Formula; Symmetry; Case; Method; WF [eV]
Sr3CoIrO6; R-3c; (01-12) surface, ending in half a plane of SrCo over O; r2SCAN; 2.72
Zr₄Fe₄Si₇ (210); No. 139; outermost layer ZrSi₂, subsurface Si; r2SCAN; 3.98